Simulation summary

We ran r²SCAN+rVV10 on Tl2GeSe3 in P-1 and found that its net moment is 0.0 μB/atom.